## hexagonal Ca2NiSi3 (P6/mmm, #191), (20-21) face, spin-unpolarized
r²SCAN results
work function Φ: 3.75 eV

## trigonal HfW7N12 (P-31m, #162), (0001) face
r²SCAN results
work function Φ: 2.56 eV

## tetragonal PdIr2O6 (P4_2/mnm, #136), (1 0 3) face
r²SCAN results
work function Φ: 5.79 eV

## hexagonal In2Bi (P6_3/mmc, #194), (0001) face
r²SCAN+rVV10 results
work function Φ: 4.09 eV

## tetragonal AcNi2Sb2 (P4/nmm, #129), (1 0 1) face, spin-unpolarized
r²SCAN results
work function Φ: 3.07 eV

## monoclinic Zr2Ta2C3 (C2/m, #12), (0 0 1) face
r²SCAN results
work function Φ: 3.90 eV

## WTeSe (C2/m), (100) surface
r²SCAN+rVV10 results
work function Φ: 4.76 eV

## Sc2Co3Ga (R-3m), (20-25) surface
r²SCAN results
work function Φ: 3.58 eV